At the r2SCAN with spin–orbit coupling level, AuSn<sub>2</sub>SeS<sub>3</sub> (space group R-3m) shows a SOC-induced valence-band spin splitting of 0.00 meV, a valence-band spin-splitting coefficient α of 0.00 eV Å, a SOC-induced conduction-band spin splitting of 0.00 meV and a conduction-band spin-splitting constant α of 0.00 eV Å.

At the r2SCAN with spin–orbit coupling level, Na<sub>2</sub>MgSiO<sub>4</sub> (space group Pna2<sub>1</sub>) shows a SOC-induced valence-band spin splitting of 0.00 meV and a SOC-induced conduction-band spin splitting of 0.00 meV.

According to r2SCAN with spin–orbit coupling, CsRbGeO<sub>2</sub>Se (space group C2/m) has a SOC-induced valence-band spin splitting of 0.00 meV, a valence-band spin-splitting coefficient α of 0.00 eV Å, a SOC-induced conduction-band spin splitting of 0.00 meV and a conduction-band spin-splitting constant α of 0.00 eV Å.

According to r2SCAN with spin–orbit coupling, Cs<sub>2</sub>LiGaF<sub>6</sub> (space group P-3m1) has a SOC-induced valence-band spin splitting of 0.00 meV, a valence-band spin-splitting coefficient α of 0.00 eV Å, a SOC-induced conduction-band spin splitting of 0.00 meV and a conduction-band spin-splitting constant α of 0.00 eV Å.